r²SCAN+rVV10 gives C<sub>16</sub>H<sub>16</sub>N<sub>2</sub>O<sub>4</sub> (P-1) an energy spacing of the two uppermost valence bands of 0.00 eV.